DFT results

1. InSr (space group No. 166), initial structure: R3̄m: MS1 ΔEf -0.38 eV per atom
2. NaRb₂P (space group No. 194): hybrid DFT (HSE06) ΔEf -0.24 eV per atom
3. B2 FeCo (space group No. 221): optB86b-vdW ΔEf -0.03 eV per atom
4. GeSbS (space group No. 12): SCAN+rVV10 (remark: doubtful: it includes the strain energy of another functional's geometry) ΔEf -0.14 eV per atom
5. Ni3Zn3Ga2 (space group Pmmm): DFT (PBEsol) ΔEf -0.25 eV per atom
6. V₂Zr₂C₃ (space group No. 12): RPA@r2SCAN ΔEf -0.78 eV per atom
7. YLaK₂O₄ (space group No. 10): SevenNet-0+D3(BJ) (machine-learned potential) ΔEf -2.83 eV per atom
8. SrNaSb (space group No. 194): AM05 ΔEf -0.74 eV per atom
9. Zr₆GeSb₂ (space group No. 189), P6̄2m chemical order, 42% hetero-pairs: DFT (LDA) (remark: doubtful: it includes the strain energy of another functional's geometry) ΔEf -0.67 eV per atom
10. Au₂MgCaSi₂ (space group No. 164): mBEEF (remark: doubtful: it includes the strain energy of another functional's geometry) ΔEf -0.53 eV per atom
11. V₅Ge (space group No. 65): DFT (PBEsol) ΔEf -0.21 eV per atom
12. Ga₃AgFe₂ (space group No. 123): DFT (r2SCAN) (remark: doubtful: it includes the strain energy of another functional's geometry) ΔEf 0.13 eV per atom